DFT results

formula & case & theory & remark & log10 of an upper bound on the total one-step unimolecular decomposition rate in s⁻¹ (100 °C) & log10 of an upper bound on the total one-step unimolecular decomposition rate in s⁻¹ (200 °C) & log10 of an upper bound on the total one-step unimolecular decomposition rate in s⁻¹ (300 °C) & log10 of an upper bound on the total one-step unimolecular decomposition rate in s⁻¹ (400 °C) & temperature at which an upper bound on the total one-step unimolecular decomposition rate reaches 0.01 s⁻¹ [°C] \\
\hline
gaseous SiCl3I & 10 Pa in N₂ carrier gas at 100 Pa & unimolecular rate theory on CCSD(T)//PBE0-D3(BJ) & the same calculation in ωB97M-V missed its lab check on main-group rates & -25.6 & -17.1 & -11.8 & -8.1 & 700 \\
gaseous SiI3N(CH3)2 & 10 Pa in 100 Pa of N2 & unimolecular rate theory on PBE0-D3(BJ) & the same calculation in ωB97M-V missed its lab check on main-group rates & -21.4 & -13.2 & -7.9 & -4.1 & 475 \\
gaseous Al(CH3)Cl2 & 10 Pa in N₂ carrier gas at 100 Pa & unimolecular rate theory on CCSD(T)//PBE0-D3(BJ) & the same calculation in ωB97M-V missed its lab check on main-group rates & -30.7 & -20.6 & -14.1 & -9.7 & 730 \\
gaseous MoO2I2 & 10 Pa in N₂ carrier gas at 100 Pa & unimolecular rate theory on ωB97M-V//PBE0-D3(BJ) & this method missed its lab check on main-group rates & -19.9 & -12.8 & -8.4 & -5.3 & 565 \\
gaseous P(CH3)3 & 10 Pa in N₂ carrier gas at 100 Pa & unimolecular rate theory on PBE0-D3(BJ) & the same calculation in ωB97M-V missed its lab check on main-group rates & -23.0 & -14.1 & -8.4 & -4.3 & 475 \\
gaseous AlH3(N(CH3)3) & 10 Pa in N₂ carrier gas at 100 Pa & unimolecular rate theory on CCSD(T)//PBE0-D3(BJ) & the same calculation in ωB97M-V missed its lab check on main-group rates & -1.6 & 2.1 & 4.1 & 5.3 & 90 \\
gaseous TaI4 & 10 Pa in 100 Pa of N2 & unimolecular rate theory on CCSD(T)//PBE0-D3(BJ) & the same calculation in ωB97M-V missed its lab check on main-group rates & -25.1 & -16.6 & -11.3 & -7.7 & 680 \\
gaseous Al(acac)I2 & 10 Pa in 100 Pa of N2, acac: acetylacetonate & unimolecular rate theory on r2SCAN-D4//PBE0-D3(BJ) & the same calculation in ωB97M-V missed its lab check on main-group rates; faster routes may be missing & -27.7 & -17.3 & -10.8 & -7.1 & 605 \\